Calculated properties

* ordered Mg<sub>1.5</sub>Zn<sub>0.5</sub>Au<sub>3</sub> (P2<sub>1</sub>/m, no. 11): r2SCAN net magnetic moment 0.00 μB/atom
* O3 Sn2 (R-3, no. 148): the RPA on parting layers (on PBEsol's orbitals, with r2SCAN+rVV10's spacing and relaxation) exfoliation energy by the RPA 10.8 meV/Å²
* Nd1 Te4 Tl1 (P4/nbm, no. 125): HSE06+D3 volume 32.0 Å³/atom
* beta-Ga2O3 (C2/m), Zn on Ga's site: r2SCAN, against HSE06's band edges defect's deepest level, from the nearer band edge 1.48 eV, dopant acceptor level above the valence-band top 1.48 eV
* Sb4 V3 (C2/m, no. 12): r2SCAN shear modulus 55 GPa, Young's modulus 133 GPa
* O1 Sr1 (Pm-3m, no. 221): r2SCAN+rVV10 calculated band gap 3.28 eV; vs experiment: O1 Sr1 (Fm-3m): band gap = 5.8 eV
* Zr8Si7O28(AsO4) (I-4): PBE0 (remark: the magnetic order is undecided) largest atomic moment 0.15 μB, magnetisation 0.02 T
* Ga4 Ge1 Sb2 Te1 (I-42m, no. 121): r2SCAN bulk modulus 53 GPa
* (31-2)-oriented Au2 Ge1 Hg1 S3 Se1 surface (Cm, no. 8): r2SCAN surface energy 0.24 J/m2
* (11-26)-oriented Cr1 Mn3 S6 surface (R-3, no. 148): RPBE adsorption energy of H by RPBE 0.10 eV
* realgar (As<sub>4</sub>S<sub>4</sub>) (P2<sub>1</sub>/c, no. 14), point defect Pb<sub>As</sub>: r2SCAN+rVV10, against HSE06's band edges defect's donor level, below the conduction-band bottom 2.08 eV, defect's acceptor level, above the valence-band top 1.07 eV, defect's deepest level, from the nearer band edge 1.07 eV, peak of the defect's emission 1.01 eV, defect's classical barrier to capture 1.40 eV
* Cs2 Mn1 Te2 (Ibam, no. 72): HSE06 calculated least direct gap 3.35 eV